According to RPBE//rev-vdW-DF2, the (130) surface of ScSi (Cmcm) (outer planes as cut: Sc/Si/Si/Sc at depths of 0.0/0.4/1.7/2.1 Å, axes: 4.0 × 9.9 × 3.7 Å) (remark: not checked against measurements) has a surface energy of 2.00 J/m².
At the scalar-relativistic r²SCAN level, an isolated neutral Kr–Re atom pair (lab energies for Kr on stationary Re, classical scattering off the repulsive wall of the lowest electronic state found) (remark: not checked against measurements) shows a nuclear stopping cross-section S_n(E) at E = 145 eV of 313 eV Å², a nuclear stopping cross-section S_n(E) at E = 435 eV of 601 eV Å², a nuclear stopping cross-section S_n(E) at E = 1450 eV of 1130 eV Å² and a nuclear stopping cross-section S_n(E) at E = 4350 eV of 1870 eV Å².
According to RPBE//rev-vdW-DF2, cyclo[CCHCHCHCHCH] adsorbed on Ir(111) (remark: the same calculation in rev-vdW-DF2 missed its lab check) has a formation energy with CH4(g) and H2(g) as reference states of 7.48 eV.
At the optB86b-vdW on r²SCAN geometries level, a Mo-for-Ti substitution in cubic titanium mononitride (Fm-3m) (rich limits from the elemental reference phases or the onset of spontaneous vacancy formation, neglecting secondary compound phases) (remark: not checked against measurements) shows an E_sol(Mo), Ti-rich, μ_Mo = E_bulk(Mo) of 2.09 eV and an E_sol(Mo), N-rich, μ_Mo = E_bulk(Mo) of -0.43 eV.
According to r²SCAN on r²SCAN+rVV10 geometries, a Hf atom (in C6H17HfN2O2; bonded to 2 N and 2 O, and to 2 O of the surface) of the adsorbed product of the step O-Hf(NEtMe)3* + H2O2 → O-Hf(NEtMe)2(OOH)* + HNEtMe (earlier: Hf(NEtMe)4 binds at O-H and loses NEtMe as HNEtMe) on α-cristobalite SiO2 (101) with silanol number α_OH = 4.9 nm⁻² (single silanols) (surface coverage 0.61 nm⁻²) (remark: the product may have lower forms) has a Hf Bader charge (ground state) of 2.49 e, a Bader charge on Hf in the core-hole state, including the charge of the hole of 2.55 e and a gain in QTAIM electron population of the adsorbate due to the core hole (exaggerates the charge transfer) of 0.23.
According to r²SCAN + transition-state theory with r²SCAN vibrations, the Si vacancy defect on the CrB-type CaSi(001) surface terminated by both Ca and Si atoms (ideal, unreconstructed surface) (remark: this method missed its lab check on pure metals' adatoms; may not be converged with the cell's size; uses lower magnetic states in which it wasn't relaxed; this ideal face wouldn't be stable in equilibrium) has a log10[D_d (cm²/s)] along [100] at T = 300 °C of -16.7.
At the PBE0-D3(BJ)//ωB97X-D3(BJ) level, the gas-phase dissociation GaMe2(iBu) → GaMe2 + iBu (remark: not checked against measurements) shows a bond strength (BDE, 0 K) of 2.97 eV.
According to RPBE//rev-vdW-DF2, the reaction Cu(hfac)(vtms)* → Cu(CF3C(O)CC(CF3)O)(vtms)* + H* on Al-terminated θ-CuAl2(001) precovered with 15.9 Al per nm² (1.83 nm² cell, hfac: hexafluoroacetylacetonate, vtms: vinyltrimethylsilane, SiC5H12) (remark: the surface itself rearranges; a bond is so stretched that an adsorbate may be little more than its pieces; an adsorbed state may be short-lived; it may split as it lands; the barrier may be far too high, as the path may not begin at the reactant's lowest pose) has an energy barrier for the surface reaction from the adsorbed initial state of 2.10 eV.